Calculated properties

* orthorhombic ScCu5Ga7 (101) (space group Imm2): DFT-r2SCAN γ_surf 1.03 J/m²
* triclinic Y7GaCr8Te8O48 (012) (space group P-1): r²SCAN+U (remark: may be polar) γ_surf 1.26 J/m²
* tetragonal Rb8Na16NbSb7Se32 (112) (space group I-42m): DFT-r2SCAN (remark: perhaps lowered by a distortion) γ_surf 0.31 J/m²
* cubic Y3In2Ga3O12 (110) (space group Ia-3d): DFT-r2SCAN (remark: perhaps lowered by a distortion) γ_surf 1.83 J/m²
* rhombohedral CdGa4Bi4S (10-11) (space group R3m): DFT-r2SCAN γ_surf 0.45 J/m²
* SrSmAl3O7 (space group Cmm2), (131) surface: DFT-r2SCAN γ_surf 1.41 J/m²
* monoclinic Zn16Si7CO32 (11-1) (space group Cm): DFT-r2SCAN γ_surf 0.97 J/m²
* tetragonal ordered Sn0.25Ge0.75 (102) (space group P-4m2): r²SCAN+rVV10 γ_surf 1.06 J/m²